Computed values

InAl3N4 (Pm) was studied in WC, where its V/N equals 12 A^3/atom. Sn<sub>2</sub>RuMn<sub>5</sub>Sc<sub>4</sub> (C2/m) was studied in r2SCAN+rVV10, where its net magnetization equals 1.4 μB/atom. Within PET-OMat-S (machine-learned potential), PdZr<sub>2</sub>Sb<sub>3</sub> (P-4m2) (+3% biaxial strain in the (001) plane) is found to have a min. optical phonon freq. at Γ (imag. as negative) of 56.93 1/cm. Within HSE06 hybrid DFT, SnSi<sub>11</sub> (Pmm2) is found to have a calculated lowest direct bandgap of 0.882 eV. Within MS2, CuRh<sub>2</sub>ScB (P4/mmm) (remark: doubtful: it includes the strain energy of another functional's geometry) is found to have a formation energy of -0.5 eV/atom. Within DFT (PBEsol), AgCuAl$_{2}$Te$_{4}$ (I$\bar{4}$2m, #121) is found to have a B<sub>0</sub> of 54 GPa. CuZnP (P-62m) was studied in PET-OMAD-S (machine-learned potential), where its single-crystal elastic constant C11 equals 177.4 GPa, its single-crystal elastic constant C12 equals 96.66 GPa, its single-crystal elastic constant C13 equals 82.45 GPa, its single-crystal elastic constant C33 equals 164.4 GPa and its single-crystal elastic constant C44 equals -15.88 GPa. Within DFT (PBEsol), Cd<sub>5</sub>Se<sub>3</sub>Te<sub>2</sub> (Imm2) (+0.8% biaxial strain in the (010) plane) is found to have a min. optical phonon freq. at Γ (imag. as negative) of 29.93 1/cm. Within HSE06 hybrid DFT, GaIn<sub>2</sub>N<sub>3</sub> (P-3m1) (+0.75% uniaxial strain along [0001]) is found to have a calculated band gap of 1.4 eV. In<sub>2</sub>Cu<sub>2</sub>Sr (I4/mmm) was studied in BEEF-vdW, where its V/N equals 24 A^3/atom. Within DFT (PBEsol), IrMn<sub>3</sub>Hf<sub>2</sub> (R-3m) (-1% biaxial strain in the (11-20) plane) (remark: not the ground state; doubtful) is found to have a V/N of 14 A^3/atom. Within MACE-MPA-0 (machine-learned potential), Ti<sub>2</sub>SbS (R3m) is found to have a formation energy of -0.9 eV/atom. Within MS2, Sn<sub>2</sub>Rh (Fm-3m) is found to have a formation energy of -0.5 eV/atom. Zn<sub>4</sub>PdIr<sub>2</sub> (I4/mmm) was studied in HSE06 hybrid DFT, where its B<sub>0</sub> equals 162 GPa. Mn3CdTe4 (P-43m) was studied in DFT (PBEsol) (remark: not the ground state), where its density of electronic states g(E) within roughly 0.4 eV on either side of the Fermi level equals 0.519 states/eV per atom, its spin polarisation near the Fermi level equals -76.71 %, its polycrystalline shear modulus in the Voigt-Reuss-Hill approximation equals 11.13 GPa, its VRH-averaged elastic modulus E equals 30.66 GPa, its ω<sub>max</sub>(Γ) of the simulation cell equals 190.6 1/cm and its maximum local spin moment equals 4.414 μ_B. Within DFT-LDA, Rh<sub>3</sub>InBa<sub>2</sub>O<sub>8</sub> (R3m) (remark: doubtful: it includes the strain energy of another functional's geometry) is found to have a formation energy of -1.7 eV/atom.